r²SCAN+rVV10 predicts that hexagonal niobium nitride (101̄0) grown on aluminum arsenide (110) (remark: this method failed a lab check: work of separation) has a work of separation of 1.03 J/m².

r²SCAN+rVV10 predicts that CaCd₂As₂(0001) grown on strontium hydride (001) has a work of separation of 0.855 J/m², a shortest distance across of 1.94 Å and an interface dipole of 1.42 eV.

r²SCAN+rVV10 predicts that tungsten(110) on top of yttrium fluoride (001) (remark: this method failed a lab check: a work of adhesion's change between two substrates) has a work of separation of 0.920 J/m², a work of adhesion (at most twice the metal's surface energy) of 0.922 J/m² and a contact angle of 140 degrees.

r²SCAN+rVV10 predicts that Ti₃B₄(001) grown on aluminum(110) has a work of separation of 2.95 J/m², a shortest distance across of 2.28 Å and a contact potential of -0.388 eV.

r²SCAN+rVV10 gives Fm-3m Al(111) on I4/mcm TiSb2(112) a work of separation of 1.46 J/m², a shortest distance across of 2.78 Å and a contact potential of -0.497 eV.

r²SCAN+rVV10 predicts that P63mc CdSe(10-10) on Fm-3m GeTe(100), fit 2 has a work of separation of 0.397 J/m², a shortest distance across of 2.51 Å and an interface dipole of 0.283 eV.

r²SCAN+rVV10 predicts that I41/amd WB(112) on I4/mmm Gd2BiO2(001) has a work of separation of 2.91 J/m², a shortest distance across of 2.63 Å and a contact potential of 0.791 eV.

r²SCAN+rVV10 gives CaZn₂P₂(101̄1) grown on Bi₂OS₂(001) a work of separation of 0.663 J/m², a shortest distance across of 2.62 Å and an interface dipole of 0.0248 eV.

r²SCAN+rVV10 predicts that lanthanum disilicate (011) grown on neodymium gallate (100) has a work of separation of 1.31 J/m², a shortest distance across of 2.38 Å and an interface dipole of -2.97 eV.

r²SCAN+rVV10 gives terbium nitride (100) grown on tin dioxide (100) a work of separation of 1.01 J/m², a shortest distance across of 2.44 Å and an interface dipole of -2.33 eV.

r²SCAN+rVV10 predicts that thallium(0001) grown on copper germanide (100) has a work of separation of 1.36 J/m², a shortest distance across of 2.68 Å and a contact potential of -1.26 eV.

r²SCAN+rVV10 gives Pm-3m TmAu(110) on I4/mcm Hf2Si(211) a work of separation of 2.80 J/m², a shortest distance across of 2.59 Å and a contact potential of -0.685 eV.

r²SCAN+rVV10 gives aluminum(001) on top of yttrium oxyfluoride (0001) (remark: this method failed a lab check: a work of adhesion's change between two substrates) a work of separation of 0.330 J/m², a work of adhesion (at most twice the metal's surface energy) of 0.326 J/m² and a contact angle of 137 degrees.

r²SCAN+rVV10 gives I-4 ZnAl2Te4(100) on P63/mmc MoSe2(0001) a work of separation of 0.155 J/m², a shortest distance across of 3.62 Å and an interface dipole of -0.0900 eV.

r²SCAN+rVV10 gives Nb₃S₄(101̄0) grown on Cu₆Sn₅(110) a work of separation of 1.56 J/m², a shortest distance across of 2.25 Å and a contact potential of -0.768 eV.

r²SCAN+rVV10 gives F-43m GaAs(100) on I4/mmm Ba2HfS4(001) a work of separation of 0.546 J/m², a shortest distance across of 2.38 Å and an interface dipole of 1.91 eV.